Computed values

* amorphous InGaZnO$_{4}$ with a low mass density of 5.24 g cm⁻³, Ga atom (neighbours O at 1.84, 1.87, 1.92, 2.07 and 2.09 Å; nearest metal Ga at 3.08 Å; 2.52 Å from the defect) at interstitial H (charge +1; as a hydroxyl; nearest metals Ga at 2.4 Å, Ga at 2.5 Å, Ga at 2.5 Å, Ga at 2.6 Å and Zn at 2.8 Å): LAK on r2SCAN geometries (remark: such values missed their lab check; a learned potential made the glass) quadrupole coupling C_Q of ⁷¹Ga -19.4 MHz, field-gradient asymmetry η 0.86